DFT results

MgTaCo2 in P4/mmm, -0.8% biaxial strain in the (001) plane
functional: r2SCAN+rVV10
N(E) within ~0.2 eV of E_F: 0.455 states/eV per atom
⟨v_F⟩: 3.983 10⁵ m/s
spin polarisation in the vicinity of the Fermi level: 49.69 %
max. atomic spin moment m_s: 0.970 μB
strain energy per atom: 1.894 meV atom⁻¹
mean in-plane normal stress in the tension-positive convention: -2.612 GPa

Mo₅W in P-3m1
functional: TPSS
N(E) within ~0.2 eV of E_F: 0.590 states/eV per atom

MoZr₂TaP₄ in Pmm2
functional: OFR2
N(E) within ~0.2 eV of E_F: 0.653 states/eV per atom

SnNi in P6₃/mmc
functional: WC
N(E) within ~0.2 eV of E_F: 0.533 states/eV per atom
⟨v_F⟩: 6.840 10⁵ m/s

Fe₂Pt₅Ni in I4/mmm
functional: LDA+SOC
N(E) within ~0.2 eV of E_F: 1.200 states/eV per atom
max. atomic spin moment m_s: 3.006 μB
maximum absolute local orbital moment: 0.084 μB

gamma-MoC in P-6m2, +1% biaxial strain in the (10-10) plane
functional: DFT (PBEsol)
N(E) within ~0.2 eV of E_F: 0.214 states/eV per atom
⟨v_F⟩: 5.586 10⁵ m/s
strain energy per atom: 5.041 meV atom⁻¹
mean in-plane normal stress in the tension-positive convention: 7.835 GPa

Pt₂B in P6₃/mmc, under +1.12% shear between [0001] and [11-20]
functional: DFT-LDA
N(E) within ~0.2 eV of E_F: 0.577 states/eV per atom
strain energy per atom: -0.016 meV atom⁻¹
shear component of the stress tensor: -0.013 GPa

Rh₃RuMo₂Si₂ in I4mm
functional: LDA (VWN)
N(E) within ~0.2 eV of E_F: 0.482 states/eV per atom

VTi2SiC4 in P3m1, on the lattice of TaTi2SiC4
functional: AM05
N(E) within ~0.2 eV of E_F: 0.374 states/eV per atom

Pd3In in Pm-3m, +2% uniaxial strain along [001], other dimensions held
functional: mBEEF
N(E) within ~0.2 eV of E_F: 0.791 states/eV per atom
⟨v_F⟩: 3.663 10⁵ m/s
strain energy per atom: 3.227 meV atom⁻¹
σ (uniaxial, tension positive): 3.214 GPa

NiVAs in P-62m
functional: DFT (r2SCAN)
remark: doubtful: the average over energy may be far from the value at the Fermi level itself, and can even change the other way
N(E) within ~0.2 eV of E_F: 0.902 states/eV per atom

AuBa in P6₃/mmc
functional: optB86b-vdW
N(E) within ~0.2 eV of E_F: 0.624 states/eV per atom
⟨v_F⟩: 4.261 10⁵ m/s